crystal; symmetry; case; theory; remark; defect formation energy at mid-gap [eV]
ilmenite-type MgGeO3; R-3; Mg on Ge's site, in the growth that favours it most; r²SCAN with HSE06 band edges; further charges may be stable; 2.32